Computed values

Crystal	Space group	Theory	Lowest optical phonon at the zone centre (negative if imaginary) [cm⁻¹]
Nb2PtPd	P4/mmm	hybrid DFT (HSE06)	101.1